When hexagonal Zr3RhAl3Ge2 (zirconium rhodium aluminum germanide) (space group P-62m, hexagonal) is calculated with mBEEF, the N(E) within ~0.2 eV of E_F is 0.658 states/eV per atom.